First-principles data

| compound | space group | system | theory | typical nearest-neighbour C–C separation [Å] | typical distance d(C–W) to the closest W atom [Å] | typical nearest-neighbour W–W separation [Å] |
|---|---|---|---|---|---|---|
| WC | P-6m2, No. 187 | random distribution of carbon vacancies, 24% of C sites, equivalent to 11.8 per 100 total lattice sites | DFT-PBEsol | 2.81 | 2.15 | 2.79 |